Calculated properties

Th3Ni3Bi4 in P4/nmm by r2SCAN -> net magnetization 0.00 μB per atom
cubic intermetallic TiMo<sub>2</sub>In in #225 by r2SCAN -> net magnetization 0.56 μB per atom
tetragonal intermetallic VRh in #141 by r2SCAN (remark: the magnetic order is undecided) -> net magnetization 0.00 μB per atom
hexagonal intermetallic MgPd<sub>3</sub> in #194 by r2SCAN -> net magnetization 0.00 μB per atom
tetragonal W<sub>3</sub>Ge<sub>2</sub> (tungsten germanide) in #123 by r2SCAN -> net magnetization 0.00 μB per atom
orthorhombic VNiSi<sub>2</sub> (vanadium nickel silicide) in #71 by r2SCAN -> net magnetization 0.00 μB per atom
monoclinic B2 Cr1 H2 Li1 O6 in #15 by r²SCAN+U -> net magnetization 0.00 μB per atom
monoclinic In2 Se1 Te1 in #8 by r²SCAN+rVV10 -> net magnetization 0.00 μB per atom
rhombohedral CdTlAs (cadmium thallium arsenide) in #166 by r2SCAN -> net magnetization 0.00 μB per atom
rhombohedral B2 Be3 Si1 in #166 by r2SCAN -> net magnetization 0.00 μB per atom
wurtzite CdTe in P63mc by HSEsol -> net magnetization 0.00 μB per atom
orthorhombic As4 Ba1 Hg2 Mn4 Sr2 in #65 by r2SCAN -> net magnetization 0.00 μB per atom
trigonal ScGa<sub>3</sub>O<sub>3</sub> (scandium gallium oxide) in #162 by r2SCAN -> net magnetization 0.00 μB per atom
monoclinic Al6 Ge3 Mn4 Ni5 O24 in #8 by r2SCAN -> net magnetization 0.24 μB per atom
orthorhombic Sr<sub>2</sub>IrO<sub>5</sub> (strontium iridium oxide) in #33 by r2SCAN -> net magnetization 0.00 μB per atom
orthorhombic Y<sub>2</sub>Cr<sub>2</sub>S<sub>5</sub> (yttrium chromium sulfide) in #62 by r²SCAN+rVV10 -> net magnetization 0.00 μB per atom
orthorhombic BaSrCu<sub>2</sub>S<sub>3</sub> (barium strontium copper sulfide) in #62 by r2SCAN -> net magnetization 0.00 μB per atom
hexagonal GdFe<sub>3</sub>B<sub>2</sub> (gadolinium iron boride) in #191 by r2SCAN -> net magnetization 0.35 μB per atom
HgCd2Te3 in Imm2 by r2SCAN -> net magnetization 0.00 μB per atom
HgBe3O4 in Pna21 by r²SCAN+rVV10 -> net magnetization 0.00 μB per atom
HgSc5Cr5F30 (mercury scandium chromium fluoride) in Amm2, #38 by r²SCAN+U -> net magnetization 0.00 μB per atom
Li3Pt6Al in Cmmm by r2SCAN -> net magnetization 0.00 μB per atom
orthorhombic ZnMnO<sub>2</sub> (zinc manganese oxide) in #33 by r²SCAN+U -> net magnetization 0.00 μB per atom
tetragonal Cr<sub>2</sub>GaGe (chromium gallium germanide) in #129 by r2SCAN -> net magnetization 0.08 μB per atom
monoclinic Co<sub>2</sub>VO<sub>5</sub> (cobalt vanadium oxide) in #15 by r²SCAN+U -> net magnetization 0.00 μB per atom
trigonal Ti<sub>2</sub>TaS<sub>5</sub> (titanium tantalum sulfide) in #164 by r²SCAN+rVV10 (remark: the magnetic order is undecided) -> net magnetization 0.03 μB per atom
orthorhombic Ta<sub>2</sub>Ir<sub>5</sub>Si (tantalum iridium silicide) in #55 by r2SCAN -> net magnetization 0.00 μB per atom
orthorhombic intermetallic MoNi<sub>2</sub>Cu in #51 by r2SCAN -> net magnetization 0.00 μB per atom
tetragonal CuFe<sub>5</sub>N<sub>4</sub> (copper iron nitride) in #115 by r2SCAN -> net magnetization 0.29 μB per atom
orthorhombic C2 Cr5 Se1 in #65 by r2SCAN -> net magnetization 0.14 μB per atom
RuV2O6 in P21/c by r²SCAN+U+rVV10 -> net magnetization 0.22 μB per atom
tetragonal TiV<sub>2</sub>C (titanium vanadium carbide) in #129 by r2SCAN -> net magnetization 0.00 μB per atom